Ba4Sn3O10 (I4/mmm), K on Ba's site, site 4e at 0 0 0.3, in the growth that favours it most by r²SCAN with HSE06 band edges → formation energy for EF in the middle of the band gap 0.61 eV
Sr3MnTiO7 (#107) by r²SCAN with spin–orbit coupling → mL(Mn) with spins along the c direction -0.017 μB, orbital moment μL of Mn with magnetisation parallel to [1 −1 0] -0.014 μB